First-principles data

Ir2V5Zr (P-4m2)
functional: PET-MAD-S 1.6 (machine-learned potential)
second-order elastic constant C44: 84.93 GPa
Γ-point frequency of the computational cell's topmost phonon branch: 344.2 cm-1
Hill-averaged Poisson ratio: 0.297
aggregate compressional wave velocity V_P: 5.451 km s⁻¹
polycrystalline transverse sound velocity: 2.931 km s⁻¹
Debye temperature from elastic wave velocities: 398.3 K

Au2V3 (I4/mmm)
functional: PET-MAD-S 1.6 (machine-learned potential)
second-order elastic constant C44: 65.14 GPa
Hill-averaged Poisson ratio: 0.346
aggregate compressional wave velocity V_P: 4.348 km s⁻¹
polycrystalline transverse sound velocity: 2.111 km s⁻¹
Debye temperature from elastic wave velocities: 286.8 K

CrI6LiRb2 (P-3m1)
functional: PET-OMat-S (machine-learned potential)
second-order elastic constant C44: 0.56 GPa
Hill-averaged Poisson ratio: 0.345

BaNi3Zn2 (P6/mmm)
functional: PET-OMat-S (machine-learned potential)
second-order elastic constant C44: 41.96 GPa
Hill-averaged Poisson ratio: 0.297

CuHf4Rh (P4/mmm)
functional: PET-OMAD-S (machine-learned potential)
second-order elastic constant C44: 70.31 GPa
Hill-averaged Poisson ratio: 0.325
aggregate compressional wave velocity V_P: 3.820 km s⁻¹
polycrystalline transverse sound velocity: 1.945 km s⁻¹
Debye temperature from elastic wave velocities: 246.6 K

AgAuCaSr (F-43m)
functional: GGA-PBEsol
second-order elastic constant C44: 19.09 GPa
Hill-averaged Poisson ratio: 0.322
aggregate compressional wave velocity V_P: 3.092 km s⁻¹
polycrystalline transverse sound velocity: 1.586 km s⁻¹
Debye temperature from elastic wave velocities: 180.0 K

Nb4Sn2V (R-3m)
functional: SevenNet-0 (machine-learned potential)
second-order elastic constant C44: 21.18 GPa
Hill-averaged Poisson ratio: 0.414
aggregate compressional wave velocity V_P: 4.553 km s⁻¹
polycrystalline transverse sound velocity: 1.747 km s⁻¹
Debye temperature from elastic wave velocities: 222.2 K

Cl6KRb2Ti (R-3)
functional: PET-OMat-S (machine-learned potential)
second-order elastic constant C44: 3.03 GPa
Γ-point frequency of the computational cell's topmost phonon branch: 277.3 cm-1
formation energy referenced to the R-3 phases of K3TiCl6 and Rb3TiCl6: -8.406 meV/atom
Hill-averaged Poisson ratio: 0.409
aggregate compressional wave velocity V_P: 2.818 km s⁻¹
polycrystalline transverse sound velocity: 1.103 km s⁻¹

RuSiY (P4/nmm)
functional: PET-OMAD-S (machine-learned potential)
second-order elastic constant C44: 42.06 GPa
Hill-averaged Poisson ratio: 0.278
aggregate compressional wave velocity V_P: 5.186 km s⁻¹
polycrystalline transverse sound velocity: 2.875 km s⁻¹
Debye temperature from elastic wave velocities: 359.2 K

ordered Ba0.5Ca0.5P (P-6m2)
functional: BEEF-vdW
second-order elastic constant C44: 25.97 GPa
Hill-averaged Poisson ratio: 0.247
aggregate compressional wave velocity V_P: 4.792 km s⁻¹
polycrystalline transverse sound velocity: 2.778 km s⁻¹
Debye temperature from elastic wave velocities: 297.3 K

O6Pb2SnTi (P4/mmm)
functional: PBEsol+U
second-order elastic constant C44: 86.25 GPa
Hill-averaged Poisson ratio: 0.280
aggregate compressional wave velocity V_P: 5.856 km s⁻¹
polycrystalline transverse sound velocity: 3.240 km s⁻¹
Debye temperature from elastic wave velocities: 458.3 K

AcNaPb2Se4 (I-4m2)
functional: SevenNet-l3i5 (machine-learned potential)
second-order elastic constant C44: 12.99 GPa
Γ-point frequency of the computational cell's topmost phonon branch: 130.7 cm-1
Hill-averaged Poisson ratio: 0.279
aggregate compressional wave velocity V_P: 3.134 km s⁻¹
polycrystalline transverse sound velocity: 1.735 km s⁻¹
Debye temperature from elastic wave velocities: 184.9 K